Simulation summary

* reaction MoOCl4(g) + 7 SiHCl3(g) → MoSi2(cr) + 4 SiCl4(g) + SiCl3OH(g) + 6 HCl(g): r2SCAN+rVV10//rev-vdW-DF2 (remark: this method missed its lab check, putting depositions too far uphill) reaction energy (electronic) -0.18 eV, reaction free energy ΔG(T = 200 °C, p_i = 1 bar for each gas) -1.62 eV, reaction free energy ΔG(T = 300 °C, p_i = 1 bar for each gas) -1.92 eV, reaction free energy ΔG(T = 400 °C, p_i = 1 bar for each gas) -2.22 eV
* the reaction Ni(iPr-dad)2(g) + 24 N2O(g) → Ni(s) + 12 CO2(g) + 4 HCN(g) + 14 H2(g) + 24 N2(g), iPr-dad: 1,4-diisopropyl-1,4-diazabutadiene: RPBE//rev-vdW-DF2 (remark: this method missed its lab check, putting depositions too far uphill) reaction energy (electronic) -48.60 eV, reaction free energy ΔG(T = 200 °C, p_i = 1 bar for each gas) -72.27 eV, reaction free energy ΔG(T = 300 °C, p_i = 1 bar for each gas) -76.34 eV, reaction free energy ΔG(T = 400 °C, p_i = 1 bar for each gas) -80.49 eV
* reaction Mo(acac)3(g) + 3/2 CH3CH(CH3)OH(g) → Mo(s) + 3/2 CH3C(CH3)O(g) + 6 C2H4(g) + 3 CO2(g), acac: acetylacetonate: r2SCAN+rVV10//rev-vdW-DF2 (remark: this method missed its lab check, putting depositions too far uphill) reaction energy (electronic) 6.81 eV, reaction free energy ΔG(T = 200 °C, p_i = 1 bar for each gas) 0.16 eV, reaction free energy ΔG(T = 300 °C, p_i = 1 bar for each gas) -1.09 eV, reaction free energy ΔG(T = 400 °C, p_i = 1 bar for each gas) -2.33 eV
* the reaction 2 Ni(CH2CHCH2)Cp(g) + 17/2 [AlH(CH3)2]2(g) → Ni2Al3(s) + 2 Al(CH2CHCH2)(CH3)2(g) + 2 AlCp(g) + 10 Al(CH3)3(g) + 17/2 H2(g): RPBE//rev-vdW-DF2 (remark: this method missed its lab check, putting depositions too far uphill) reaction energy (electronic) 2.02 eV, reaction free energy ΔG(T = 200 °C, p_i = 1 bar for each gas) -6.71 eV, reaction free energy ΔG(T = 300 °C, p_i = 1 bar for each gas) -8.38 eV, reaction free energy ΔG(T = 400 °C, p_i = 1 bar for each gas) -10.06 eV